Calculated properties

[PBEsol on r2SCAN+rVV10 geometries] a free-standing (100) film of 8 cation layers cut from tetragonal (P42/nmc) HfO2, indexed on a 3.6 × 3.6 × 5.2 Å cell, with 4 H2O taken up on each face per 37 Å² cell (remark: the same calculation in r2SCAN+rVV10 missed its lab check; it may have no barrier to the lower form; rough, as the bare film leaves this phase; only metastable): energy change from the bare film (per H2O taken up, negative if favorable) = -1.050 eV
[LDA on r2SCAN+rVV10 geometries] free-standing ZrO₂ slab (parent phase: tetragonal P42/nmc, orientation: (110), cation layers: 2), 2 adsorbed H₂O per face per 26 Å² surface unit cell, indices based on a 3.6 × 3.6 × 5.2 Å unit cell (remark: the same calculation in r2SCAN+rVV10 missed its lab check; the bare film was held to its symmetry): energy change from the bare film (per H2O taken up, negative if favorable) = -2.845 eV